Calculated properties

* SnSe in I4/m: GW (G0W0 from r2SCAN) computed band-gap energy 1.8 eV [experiment: SnSe (orthorhombic distorted rocksalt): band gap 0.9 eV]
* ZnO in Pnma, (100) surface, 19.8 Å film: LDA computed band-gap energy 0.9 eV [experiment: bulk ZnO (phase not stated): band gap 3.2 eV (near room temperature)]
* LaPdBi2, (101) film, about 8 Å thick (on the ordered crystal's own axes), with Sb for the outermost Bi: HSE06 computed band-gap energy 0.0 eV
* Co₄Ni, (110)-cut slab, ≈8-Å-thick layer, film plane {210} in the underlying cubic frame: mBEEF computed band-gap energy 0.0 eV
* Rh₂AgSn₄ in R3̄m: HSE06 computed band-gap energy 0.0 eV
* Zr₂CoGa in P2₁/m: HSE06 computed band-gap energy 0.0 eV
* Sn₃Cu₂Ag in R3̄c: r²SCAN computed band-gap energy 0.0 eV
* AgS2 in Pa-3, (001) surface, 15.3 Å film: HISS+SOC computed band-gap energy 0.0 eV
* double perovskite La₂ZnIrO₆(010) surface, slab thickness = 8.6 Å: r2SCAN+D3(BJ) computed band-gap energy 0.2 eV
* In2Ga2SSe3 in Pm, sheet, 1 layer: HSE06+D3 computed band-gap energy 2.5 eV
* VFeP in Pnma: PBEsol computed band-gap energy 0.0 eV
* Mn₂FeSn(110) surface in F4̄3m, slab thickness = 4.2 Å: HSE06 computed band-gap energy 0.0 eV